First-principles data

With DFT-LDA, we obtain for W2Se3Te (P-6m2) (P3m1 order with 15% unlike pairs) (remark: doubtful: it includes the strain energy of another functional's geometry) an energy relative to the P-3m1 ordering with 20% unlike pairs of 0.486 meV/atom.

Calculations on S3SeW2 (No. 187) (ordering with P-6m2 symmetry, 20% of pairs unlike) with r²SCAN+D3(BJ) yield an energy relative to the P-3m1 ordering with 20% unlike pairs of 0.000 meV/atom.

With WC, we obtain for W2SSe3 (P-3m1) (P-3m1 order with 5% unlike pairs) (remark: doubtful: it includes the strain energy of another functional's geometry) an energy relative to the P-3m1 ordering with 20% unlike pairs of 0.090 meV/atom.

With DFT-LDA, we obtain for Mo2SeTe3 (No. 164) (ordering with P-3m1 symmetry, 5% of pairs unlike) (remark: doubtful: it includes the strain energy of another functional's geometry) an energy relative to the P-3m1 ordering with 20% unlike pairs of 0.680 meV/atom.